First-principles data

When the (100) face of MgSc2O4 (space group Fd-3m, No. 227) is calculated with DFT-r2SCAN (remark: may be polar), the surface energy γ is 1.98 J/m^2.
When the (331) face of ordered Ga0.875Al0.125As (space group F-43m, No. 216) is calculated with DFT-r2SCAN (remark: may be polar), the surface energy γ is 0.93 J/m^2.
We ran DFT-r2SCAN on the (201) face of pyrite-type PtN2 (remark: perhaps lowered by a distortion) and found that its surface energy γ is 1.98 J/m^2.
We ran DFT-r2SCAN on the (11-21) face of Ni2Si (space group P-62m, No. 189) (nonmagnetic calculation) and found that its surface energy γ is 1.93 J/m^2.
When the (01-15) face of Sb2AsSe (space group R-3m, No. 166) is calculated with r2SCAN+rVV10, the surface energy γ is 0.12 J/m^2.
We ran DFT-r2SCAN on the (11-22) face of hexagonal Ta2N (space group P-31m, No. 162) and found that its surface energy γ is 2.98 J/m^2.
We ran DFT-r2SCAN on the (11-20) face of Sr4HfO6 (space group R-3c, No. 167) and found that its surface energy γ is 0.86 J/m^2.
When the (100) surface of Cd3UO6 (space group P21/c) is calculated with DFT-r2SCAN, the surface energy γ is 1.00 J/m^2.
When the (21-31) face of YRh5 (space group P6/mmm, No. 191) is calculated with DFT-r2SCAN, the surface energy γ is 2.00 J/m^2.
We ran DFT-r2SCAN on the (131) surface of FeGeSi30 (space group P1) (no spin) (remark: may be polar) and found that its surface energy γ is 1.55 J/m^2.
We ran DFT-r2SCAN on the (21-30) face of IrSb (space group P6_3/mmc, No. 194) and found that its surface energy γ is 1.10 J/m^2.
We ran r2SCAN+rVV10 on the (10-14) face of Pd15P2 (space group R-3, No. 148) and found that its surface energy γ is 1.83 J/m^2.
When the (10-12) face of Nb2W3Mo4 (space group P-3m1, No. 164) is calculated with DFT-r2SCAN, the surface energy γ is 3.28 J/m^2.
We ran r2SCAN+rVV10 on the (310) face of Ba2Sc2O5 (space group Ima2, No. 46) and found that its surface energy γ is 1.29 J/m^2.
We ran DFT-r2SCAN on the (221) surface of L12 ScGa3 (space group Pm-3m) and found that its surface energy γ is 1.04 J/m^2.
We ran r2SCAN+rVV10 on the (001) face of Cu2MgSnS4 (space group I-42m, No. 121) and found that its surface energy γ is 0.50 J/m^2.
We ran DFT-r2SCAN on the (221) face of Cu3Au-type CrPt3 and found that its surface energy γ is 2.07 J/m^2.
We ran DFT-PBEsol on the (210) face of Cr3Si-type V3As and found that its surface energy γ is 2.61 J/m^2.
We ran DFT-r2SCAN on the (213) face of Cu2PS4 (space group I-42m, No. 121) and found that its surface energy γ is 0.36 J/m^2.
We ran DFT-r2SCAN on the (11-20) surface of Zn2Sn3O8 (space group P63mc) and found that its surface energy γ is 0.94 J/m^2.
When the (150) face of BaCuSn2 (space group Cmcm, No. 63) is calculated with DFT-r2SCAN, the surface energy γ is 0.62 J/m^2.
We ran DFT-r2SCAN on the (10-11) face of Mn6Co5Ga (space group P3m1, No. 156) and found that its surface energy γ is 2.23 J/m^2.
When the (310) face of K2Ag4In3 (space group C2/m, No. 12) is calculated with DFT-r2SCAN, the surface energy γ is 0.39 J/m^2.
We ran DFT-r2SCAN on the (10-13) face of Ti3GaAl2 (space group P-3m1, No. 164) (remark: perhaps lowered by a distortion) and found that its surface energy γ is 1.59 J/m^2.
When the (001) face of LuSnO (space group P4/nmm, No. 129) is calculated with DFT-r2SCAN, the surface energy γ is 1.16 J/m^2.
We ran DFT-r2SCAN on the (01-11) surface of Li3GdP2 (space group P-3m1) and found that its surface energy γ is 0.73 J/m^2.
We ran DFT-r2SCAN on the (100) face of gamma-TaON and found that its surface energy γ is 1.10 J/m^2.
When the (10-11) face of ZrIrAl (space group P-62m, No. 189) is calculated with DFT-r2SCAN, the surface energy γ is 1.93 J/m^2.
We ran DFT-r2SCAN on the (001) surface of AgSi15B8P8 (space group C2) and found that its surface energy γ is 1.34 J/m^2.
We ran DFT-r2SCAN on the (01-1) face of CuMg7In8F40 (space group P-1, No. 2) and found that its surface energy γ is 0.47 J/m^2.
When the (11-22) face of Ti5Sn3O (space group P6_3/mcm, No. 193) is calculated with DFT-r2SCAN, the surface energy γ is 1.33 J/m^2.
When the (0001) face of Sc2ZnN (space group P6_3/mmc, No. 194) is calculated with DFT-r2SCAN, the surface energy γ is 1.55 J/m^2.